Calculations on NbTa2Ti in F-43m, No. 216 with DFT (r2SCAN) yield a modulus of rigidity (G) of 35.6 GPa, a modulus of elasticity of 99.5 GPa, a Poisson's ratio ν of 0.40, a density ρ of 11.7 g/cm^3, a bulk modulus −V(∂P/∂V) of 162 GPa and a universal elastic anisotropy (AU) of 0.02.
With DFT (r2SCAN), we obtain for Mg4Ca3 in I4/mmm, No. 139 a modulus of rigidity (G) of 18.3 GPa, a modulus of elasticity of 44.8 GPa, a Poisson's ratio ν of 0.23, a density ρ of 1.71 g/cm^3, a bulk modulus −V(∂P/∂V) of 27.3 GPa and a universal elastic anisotropy (AU) of 1.6.
With DFT (r2SCAN), we obtain for GaAu in Pnma, No. 62 a modulus of rigidity (G) of 27.6 GPa, a modulus of elasticity of 75.8 GPa, a Poisson's ratio ν of 0.37, a density ρ of 12.5 g/cm^3, a bulk modulus −V(∂P/∂V) of 98.3 GPa and a universal elastic anisotropy (AU) of 3.0.
Calculations on TiCrYO5 in Pbam, No. 55 with r²SCAN+U yield a modulus of rigidity (G) of 82.4 GPa, a modulus of elasticity of 214 GPa, a Poisson's ratio ν of 0.30, a density ρ of 4.91 g/cm^3, a bulk modulus −V(∂P/∂V) of 171 GPa and a universal elastic anisotropy (AU) of 0.41.
Calculations on Cu2NiSc3 in Cmmm, No. 65 with DFT (r2SCAN) yield a modulus of rigidity (G) of 45.0 GPa, a modulus of elasticity of 118 GPa, a Poisson's ratio ν of 0.31, a density ρ of 5.38 g/cm^3, a bulk modulus −V(∂P/∂V) of 102 GPa and a universal elastic anisotropy (AU) of 0.03.
With DFT (r2SCAN), we obtain for LaRhPdP2 in P4/nmm a modulus of rigidity (G) of 66.6 GPa, a modulus of elasticity of 173 GPa, a Poisson's ratio ν of 0.30, a density ρ of 7.80 g/cm^3, a bulk modulus −V(∂P/∂V) of 146 GPa and a universal elastic anisotropy (AU) of 0.12.
With r²SCAN+U, we obtain for IrNi2CuO6 in R3, No. 146 a modulus of rigidity (G) of 71.5 GPa, a modulus of elasticity of 190 GPa, a Poisson's ratio ν of 0.33, a density ρ of 7.78 g/cm^3, a bulk modulus −V(∂P/∂V) of 184 GPa and a universal elastic anisotropy (AU) of 0.28.
With r²SCAN+rVV10, we obtain for VTaSe3 in C2/m, No. 12 a modulus of rigidity (G) of 29.8 GPa, a modulus of elasticity of 74.2 GPa, a Poisson's ratio ν of 0.24, a density ρ of 7.41 g/cm^3, a bulk modulus −V(∂P/∂V) of 35.2 GPa and a universal elastic anisotropy (AU) of 9.7.
With DFT (r2SCAN), we obtain for VBiS2 in P-1, No. 2 a modulus of rigidity (G) of 20.3 GPa, a modulus of elasticity of 55.0 GPa, a Poisson's ratio ν of 0.36, a density ρ of 6.17 g/cm^3, a bulk modulus −V(∂P/∂V) of 59.3 GPa and a universal elastic anisotropy (AU) of 6.4.
Calculations on In5AgY in P4/mmm, No. 123 with DFT (r2SCAN) yield a modulus of rigidity (G) of 18.6 GPa, a modulus of elasticity of 50.4 GPa, a Poisson's ratio ν of 0.36, a density ρ of 7.43 g/cm^3, a bulk modulus −V(∂P/∂V) of 58.5 GPa and a universal elastic anisotropy (AU) of 0.36.
With DFT (r2SCAN), we obtain for Ti2IrSi2 in P4/mbm a modulus of rigidity (G) of 127 GPa, a modulus of elasticity of 313 GPa, a Poisson's ratio ν of 0.23, a density ρ of 7.84 g/cm^3, a bulk modulus −V(∂P/∂V) of 190 GPa and a universal elastic anisotropy (AU) of 0.14.
With r²SCAN+rVV10, we obtain for InLaS2 in P63/mmc, No. 194 a modulus of rigidity (G) of 18.0 GPa, a modulus of elasticity of 47.5 GPa, a Poisson's ratio ν of 0.32, a density ρ of 4.62 g/cm^3, a bulk modulus −V(∂P/∂V) of 43.5 GPa and a universal elastic anisotropy (AU) of 0.02.
With DFT (r2SCAN), we obtain for Cr4GaAgS8 in F-43m, No. 216 a modulus of rigidity (G) of 37.5 GPa, a modulus of elasticity of 98.8 GPa, a Poisson's ratio ν of 0.32, a density ρ of 4.14 g/cm^3, a bulk modulus −V(∂P/∂V) of 90.7 GPa and a universal elastic anisotropy (AU) of 0.14.
Calculations on ScHf3Fe4 in R-3m with DFT (r2SCAN) yield a modulus of rigidity (G) of 98.0 GPa, a modulus of elasticity of 247 GPa, a Poisson's ratio ν of 0.26, a density ρ of 11.1 g/cm^3, a bulk modulus −V(∂P/∂V) of 171 GPa and a universal elastic anisotropy (AU) of 0.31.
Experimentally, CdTe (F-43m) has a shear modulus of 14.2 GPa, a Young's modulus of 37 GPa (zincblende), a Poisson's ratio of 0.4, a density of 5.86 g/cm³ (cubic) and a bulk modulus of 42 GPa (cubic ZnS type, mean cation polyhedral modulus, equals crystal's by symmetry). Calculations on zinc-blende CdTe in F-43m with r²SCAN+rVV10 yield a modulus of rigidity (G) of 13.6 GPa, a modulus of elasticity of 36.8 GPa, a Poisson's ratio ν of 0.36, a density ρ of 5.75 g/cm^3, a bulk modulus −V(∂P/∂V) of 42.4 GPa and a universal elastic anisotropy (AU) of 1.0.
Calculations on Hg2P3Cl in C2/c, No. 15 with DFT (r2SCAN) yield a modulus of rigidity (G) of 26.6 GPa, a modulus of elasticity of 69.0 GPa, a Poisson's ratio ν of 0.30, a density ρ of 6.57 g/cm^3, a bulk modulus −V(∂P/∂V) of 53.3 GPa and a universal elastic anisotropy (AU) of 1.2.
Calculations on CdCa2O2Cl2 in C2/m, No. 12 with DFT (r2SCAN) yield a modulus of rigidity (G) of 23.0 GPa, a modulus of elasticity of 60.6 GPa, a Poisson's ratio ν of 0.31, a density ρ of 3.52 g/cm^3, a bulk modulus −V(∂P/∂V) of 53.5 GPa and a universal elastic anisotropy (AU) of 0.80.
Calculations on Sc5Se7 in C2/m with DFT (r2SCAN) yield a modulus of rigidity (G) of 38.6 GPa, a modulus of elasticity of 98.6 GPa, a Poisson's ratio ν of 0.28, a density ρ of 4.84 g/cm^3, a bulk modulus −V(∂P/∂V) of 74.4 GPa and a universal elastic anisotropy (AU) of 0.64.
Calculations on Cu2GaSe2S in Cc with DFT (r2SCAN) yield a modulus of rigidity (G) of 27.0 GPa, a modulus of elasticity of 72.5 GPa, a Poisson's ratio ν of 0.34, a density ρ of 5.30 g/cm^3, a bulk modulus −V(∂P/∂V) of 75.7 GPa and a universal elastic anisotropy (AU) of 0.93.
Calculations on CaGa2Sb2 in P63/mmc with r²SCAN+rVV10 yield a modulus of rigidity (G) of 32.3 GPa, a modulus of elasticity of 80.0 GPa, a Poisson's ratio ν of 0.24, a density ρ of 5.11 g/cm^3, a bulk modulus −V(∂P/∂V) of 50.4 GPa and a universal elastic anisotropy (AU) of 0.03.
Calculations on Li6YB3O9 in P21/c, No. 14 with DFT (r2SCAN) yield a modulus of rigidity (G) of 43.4 GPa, a modulus of elasticity of 111 GPa, a Poisson's ratio ν of 0.28, a density ρ of 2.73 g/cm^3, a bulk modulus −V(∂P/∂V) of 83.7 GPa and a universal elastic anisotropy (AU) of 0.36.
Calculations on Rh5Ni2Cr in I4/mmm, No. 139 with DFT (r2SCAN) yield a modulus of rigidity (G) of 128 GPa, a modulus of elasticity of 324 GPa, a Poisson's ratio ν of 0.27, a density ρ of 11 g/cm^3, a bulk modulus −V(∂P/∂V) of 232 GPa and a universal elastic anisotropy (AU) of 0.47.
Calculations on C8H10BaN2O7 in C2/c, No. 15 with r²SCAN+rVV10 yield a modulus of rigidity (G) of 12.9 GPa, a modulus of elasticity of 34.2 GPa, a Poisson's ratio ν of 0.33, a density ρ of 2.40 g/cm^3, a bulk modulus −V(∂P/∂V) of 31.9 GPa and a universal elastic anisotropy (AU) of 0.73.
Calculations on Ti3Mn3Sb2O16 in P1, No. 1 with r²SCAN+U yield a modulus of rigidity (G) of 61.5 GPa, a modulus of elasticity of 160 GPa, a Poisson's ratio ν of 0.30, a density ρ of 4.78 g/cm^3, a bulk modulus −V(∂P/∂V) of 129 GPa and a universal elastic anisotropy (AU) of 0.18.